Computed values

r2SCAN gives Mg2PdIn5 (Cmcm, no. 63) a states at the Fermi level of 0.33 per eV per atom.
r2SCAN predicts that Mg14NiCu (Amm2, no. 38) has a states at the Fermi level of 0.33 per eV per atom.
r2SCAN predicts that FePd3Pt2 (P21/m) has a states at the Fermi level of 0.78 per eV per atom.
r2SCAN gives NiCuGa (Cm, no. 8) a states at the Fermi level of 0.41 per eV per atom.
r2SCAN gives MgPd6Ag5 (Cmmm, no. 65) a states at the Fermi level of 0.37 per eV per atom.
r2SCAN predicts that Hf2Ti3Sn (Fmmm, no. 69) has a states at the Fermi level of 0.61 per eV per atom.
r2SCAN gives Li4RhH4 (I4/m, no. 87) a states at the Fermi level of 0.13 per eV per atom.
r2SCAN predicts that Sr2Pd4BiAs3 (P-4m2, no. 115) has a states at the Fermi level of 0.45 per eV per atom.
r2SCAN predicts that Pa2NiSi3 (Pmm2, no. 25) has a states at the Fermi level of 1.05 per eV per atom.
r2SCAN gives Nb3C2As (P63/mmc) a states at the Fermi level of 0.63 per eV per atom.
r2SCAN+rVV10 predicts that Hg3Bi4Sb2 (P-1, no. 2) has a states at the Fermi level of 0.29 per eV per atom.
r2SCAN gives Y2PdGa6 (P-3m1, no. 164) a states at the Fermi level of 0.38 per eV per atom.